Computed values

[DFT (r2SCAN)] Lu₂Na₂B₂TeO₁₀ (space group P2₁/c): bulk modulus = 115 GPa